Simulation summary

We ran HSE06 on LaTiO$_3$ (#2) and found that its electronic DOS in a window of about ±0.4 eV centered on the Fermi energy is 0.106 states/eV per atom.
When the Ir$_3$RhIn$_4$(100) surface (#139) (film thickness 4.6 Å) is calculated with r2SCAN (remark: doubtful), the electronic DOS in a window of about ±0.2 eV centered on the Fermi energy is 0.842 states/eV per atom.